DFT results

rhombohedral GaY2Te in #166, constrained to the La2GaTe lattice by HISS -> theoretical band-gap energy 0.00 eV